DFT results

Within r2SCAN with spin–orbit coupling, CrFe2Co [P4/mmm] is found to have an orbital moment per Cr atom (M ∥ c) of -0.004 Bohr magnetons, an orbital moment per Fe atom (M ∥ c) of 0.054 Bohr magnetons and a Fe orbital moment for magnetization along the a axis of 0.050 Bohr magnetons.
Within r2SCAN with spin–orbit coupling, CrZn2Al [P4/mmm] is found to have an orbital moment per Cr atom (M ∥ c) of -0.013 Bohr magnetons and a Cr orbital moment for magnetization along the a axis of -0.015 Bohr magnetons.
Mn2Ni3Ga [P-3m1] was studied in r2SCAN with spin–orbit coupling, where its orbital moment per Mn atom (M ∥ c) equals 0.015 Bohr magnetons and its Mn orbital moment for magnetization along the a axis equals 0.014 Bohr magnetons.
tetragonal Hf3Fe2In [P4/mmm] was studied in r2SCAN with spin–orbit coupling, where its orbital moment per In atom (M ∥ c) equals 0.003 Bohr magnetons and its In orbital moment for magnetization along the a axis equals -0.002 Bohr magnetons.